First-principles data

## CdZnTe2 (P3m1), Te on Cd's site
r2SCAN+rVV10 with HSE06 band edges results
remark: further charges may be stable
number of unpaired electrons (q = +2): 0.00
number of unpaired electrons (q = +1): 1
number of unpaired electrons (q = 0): 0.00
number of unpaired electrons (q = -2): 0.00

## bixbyite In2O3 (Ia-3, No. 206), O-site N neighboring a H interstitial (N_O–H_i)
DFT-HSE06 results
remark: N_O–H_i(+4) may not be converged
metastable (5+/4+) transition level above the valence band: 0.28 eV
metastable (5+/4+) transition level below the conduction band: 2.32 eV

## SrTeSe2 (Pm), interstitial H
DFT-HSE06 results
(+/0) donor level above the valence band: 0.94 eV
(+/0) donor level below the conduction band: 0.00 eV

## PdTa2S6 (C2/m), substitutional Pr on the Pd site, at the chemical potential limit most favorable to the defect
r2SCAN+rVV10 with HSE06 band edges results
formation energy ΔE_f with the Fermi level at the center of the bandgap: 2.77 eV